Calculated properties

Crystal	Space group	Case	Functional	Remark	Elastic-constant Debye temperature TD [K]
Zr2PtNiGe2	#115	-	DFT (PBEsol)	-	363.9
ScHfTi2O4	P2/m	-	DFT (PBEsol)	-	475.3
MgGa2PbN4	#121	-	r2SCAN meta-GGA	-	471.6
Mg3P2	#164	-	DFT (PBEsol)	-	447.2
Al5NAs4	#44	-	DFT (PBEsol)	-	417.9
ordered Na2Se0.5S0.5	#59	(2,2) superlattice	DFT (PBEsol)	-	307.4
Li2PbGeSe4	#121	-	rev-vdW-DF2	-	204.9
Ca2PdO4	#65	-	DFT-LDA	-	509.1
CaAl2S4	#97	-	HISS	-	380.3
KCa2TaO5	Immm	-	CAM-B3LYP	-	490.3
MgCu2SiS2Te2	C2	-	DFT (PBEsol)	-	270.6
TaIr5	Cmmm	-	DFT (PBEsol)	-	428.8
CsNaMgO2	#15	-	MACE-MPA-0 (machine-learned potential)	-	291.7
MgZn2Se3	#156	-	DFT (PBEsol)	-	255.8
MgZnPtO4	#74	-	DFT (PBEsol)	-	427.6
Hf2O	#164	-	r2SCAN meta-GGA	-	387.6
LiLuS2	#164	-	DFT (PBEsol)	-	307.4
Cd3BeS2Se2	#160	-	DFT (PBEsol)	-	226.4
CsBeAs	#12	-	DFT (PBEsol)	-	192.7
Cu3VS3Se	#160	-	DFT (PBEsol)	-	305.4
Mo2CSi	Pmn21	-	DFT (PBEsol)	-	565.5
Zn2Pb2Bi3As	#5	-	DFT (PBEsol)	-	136.9
LiAlSnPbO6	#146	-	DFT (PBEsol)	-	483.8
Be2CuGaTe4	I-42m	-	DFT-LDA	-	281.9
ordered Ba0.5Sr0.5LaAu2Sn2	#12	-	SevenNet-l3i5 (machine-learned potential)	-	157.1
Ga3AlBP5	#44	-	PET-MAD-S 1.6 (machine-learned potential)	-	514.4
PdPbF6	R-3	-	HSE06 hybrid DFT	doubtful: it relaxed to a cell whose proportions differ from the given one's by over 8%	174.3
HgAlTeI	P3m1	-	DFT (PBEsol)	doubtful: it relaxed to a cell whose proportions differ from the given one's by over 8%	126.2
TaZn2Si	P4/mmm	-	DFT (PBEsol)	-	345.4
LiCd2GaTe4	#121	-	DFT (PBEsol)	-	167.5
CaIrGaZn	#160	-	DFT (PBEsol)	-	221.1
CaGa2Te4	#66	-	DFT (PBEsol)	-	190.4